aniline adsorbed on bare C54-TiSi2(001), non-dissociative adsorption, θ = 0.64 nm⁻² / rev-vdW-DF2 (remark: not checked against measurements; the thin slab distorts; the surface is metastable, as it has a lower form; a bond of the surface opens) / adsorption energy (negative if bound) -1.62 eV
C2H2 adsorbed on bare Mo(110), coverage 0.89 per nm², intact / vdW-DF2 (remark: the same calculation in r2SCAN+rVV10 missed its lab check) / adsorption energy (negative if bound) -2.95 eV